1. Mg grown pseudomorphically on monolayer WSe2: r²SCAN+rVV10 biaxial misfit strain (positive if stretched) (against its own hcp (0001)) 3.9 %